Computed values

r2SCAN+rVV10 run on CaRhNi [No. 74] finished: formation energy per atom = -0.32 eV per atom
hybrid DFT (HSE06) run on thallium iodate [No. 160] finished: volume = 19.5 A^3/atom